## α-quartz SiO2(10-10) with 7.6 vicinal ≡Si-OH per nm², W atom (in F5W; bonded to 5 F, and to O of the surface) of the adsorbed product of the step O-H* + WF6 → O-WF5* + HF, adsorbed at a surface density of 0.76 × 10¹⁴ per cm²
PBEsol ΔSCF on r2SCAN+rVV10 geometries results
remark: its lab check passed, but had no case like this; its calibration, in a metal, may not carry over; the product may have lower forms; less sure, as electrons probably drifted into a level that the hole pulls down; functionals disagree widely; less sure for a transition metal in a compound
core-level W 4f7/2 binding energy (from the vacuum level of the adsorbate-free surface, calibrated to one measured line): 43.32 eV